{"compound": "rock-salt AgF", "method": "DFT-r2SCAN", "a [Å]": 4.919, "density [g cm⁻³]": 7.079, "avg. NN distance r_NN [Å]": 2.460, "mean interatomic distance between silver and its 6 nearest neighbouring atoms [Å]": 2.460, "measured": "a = 4.92 Å (rocksalt, 298 K), density = 7.076 g/cm³ (293 K)"}
{"compound": "Zn4SSeTe2", "space_group": "Amm2, No. 38", "method": "SevenNet-l3i5 (machine-learned potential)", "G_H [GPa]": 20.49, "aggregate Young's modulus Y (VRH) [GPa]": 54.48, "largest normal-mode wavenumber at the simulation cell's Brillouin-zone center [cm⁻¹]": 252.2, "ν_VRH": 0.329, "v_L (polycrystal) [km s⁻¹]": 3.981, "polycrystalline transverse sound velocity [km s⁻¹]": 2.008}
{"compound": "Heusler TiNi2Al", "system": "(110) facet, film 4.1 angstroms in thickness", "method": "DFT-PBEsol", "WF [eV]": 4.4}
{"compound": "In3N2P", "space_group": "P1", "system": "Si substituting for N (site 2 of 4), 1 in 16", "method": "MACE-MPA-0 (machine-learned potential)", "substitution energy E_sub [eV]": 1.1}
{"compound": "L12 CrPt3", "space_group": "Pm-3m, No. 221", "system": "(311) facet, film 3.5 angstroms in thickness", "method": "DFT-PBEsol", "calculated E_gap [eV]": 0.0}
{"compound": "Zr2N", "space_group": "P-3m1", "method": "DFT-HSE06", "average DOS within approximately ±0.2 eV of the Fermi level [states/eV per atom]": 0.685, "Fermi velocity averaged over the Fermi surface [10⁵ m/s]": 3.342}
{"compound": "zinc-blende SiGe", "space_group": "F-43m", "system": "Re substituting for Si, 1 in 27", "method": "AM05", "remark": "doubtful", "total spin moment per cell [μB]": 0.198, "maximum spin magnetic moment on a single atom [μB]": 0.100}
{"compound": "Ni7Cu3", "space_group": "C2/m, No. 12", "system": "(100) facet, film 12.3 angstroms in thickness", "method": "DFT-PBEsol", "net spin moment [μB per atom]": 0.3}
{"compound": "WRhNi6", "space_group": "I4/mmm, No. 139", "method": "HISS", "average DOS within approximately ±0.2 eV of the Fermi level [states/eV per atom]": 0.337, "spin polarization near the Fermi level [%]": -3.86, "maximum spin magnetic moment on a single atom [μB]": 1.002}
{"compound": "Ga2Al2P3As", "space_group": "Cmm2", "method": "DFT-r2SCAN", "G_H [GPa]": 52.63, "aggregate Young's modulus Y (VRH) [GPa]": 131.1, "ν_VRH": 0.246, "Vickers hardness (empirical model) [GPa]": 7.947, "v_L (polycrystal) [km s⁻¹]": 6.604, "polycrystalline transverse sound velocity [km s⁻¹]": 3.834}
{"compound": "VTaNbC3", "space_group": "P3m1, No. 156", "system": "neutral tantalum-on-niobium antisite (Ta_{Nb}) (site 2 of 2), 48-atom host supercell, chemical potentials taken from the elemental phases", "method": "DFT-r2SCAN", "E_form [eV]": -0.1}
{"compound": "SrCaCu2P2", "space_group": "P-3m1", "system": "(11-20) surface, 8.0 Å film", "method": "DFT-HSE06", "remark": "doubtful: it includes the strain energy of another functional's geometry", "specific surface energy [J m-2]": 1.0}
{"compound": "Ta5NbS8", "space_group": "Pm", "method": "DFT (LDA)", "average DOS within approximately ±0.4 eV of the Fermi level [states/eV per atom]": 0.407}
{"compound": "UMn4P2", "space_group": "P42/mnm, No. 136", "system": "(100) facet, film 10.4 angstroms in thickness", "method": "DFT-r2SCAN", "remark": "doubtful: the cells may be in different spin or electronic states, so their differences needn't come from the stated change", "average DOS within approximately ±0.2 eV of the Fermi level [states/eV per atom]": 1.403}
{"compound": "Sc4Rh7Ge6", "space_group": "Im-3m", "system": "Nb substituting for Sc, 1 in 8", "method": "DFT-PBEsol", "substitution energy E_sub [eV]": 1.8}
{"compound": "ZrTaCo4", "space_group": "F-43m, No. 216", "method": "DFT-HSE06", "spin polarization near the Fermi level [%]": -7.21, "maximum spin magnetic moment on a single atom [μB]": 1.456}